V3Mn4Ga (Im-3m)
functional: DFT (PBEsol)
magnetic moment: 0.24 Bohr magnetons per atom

Sc3Ag (I4/mcm)
functional: DFT (r2SCAN)
magnetic moment: 0.00 Bohr magnetons per atom

Sr3Lu(BO3)3 (R-3)
functional: hybrid DFT (HSE06)
magnetic moment: 0.00 Bohr magnetons per atom

BaYFe4Si4 (P4/mmm)
functional: DFT (r2SCAN)
magnetic moment: 0.00 Bohr magnetons per atom